Within GGA-PBEsol, Sr2BiSbO2S3 (Cm) is found to have an energy of mixing from Sr2Sb2O2S3 and Sr2Bi2O2S3 in the C2/m structure of -0.130 meV/atom.